When HfZrTa2Si2 in I4mm is calculated with r2SCAN, the volume is 17.9 Å³/atom.